triclinic C6H11NSe5 (P1), external pressure of 2 GPa by TPSSh -> calculated smallest direct gap 2.122 eV
rhombohedral NaLuAg2Cl6 (R3), external pressure of 6 GPa by HSE06 -> calculated smallest direct gap 4.661 eV
monoclinic SrPb2SnTe3S (Pm) by Hartree-Fock -> calculated smallest direct gap 5.159 eV
triclinic C10H12N2O8S2 (P-1) by HSE06+D3(BJ) -> calculated smallest direct gap 5.132 eV
tetragonal RbCdCl2Br (P4/mmm) by HSE06 -> calculated smallest direct gap 3.239 eV, modulus of rigidity (Hill average) 13.59 GPa, Hill Young's modulus E_H 35.56 GPa, stiffness matrix element C11 57.18 GPa, stiffness matrix element C12 20.17 GPa, stiffness matrix element C13 17.71 GPa
Ba2TlNbO6 (R-3) by r2SCANh -> calculated smallest direct gap 3.739 eV
delafossite-type CuNbN2 by HSE06 -> calculated smallest direct gap 1.556 eV
RbHg2GaTe4 (I222), on the lattice of RbHg2InTe4 by MGGAC -> calculated smallest direct gap 2.029 eV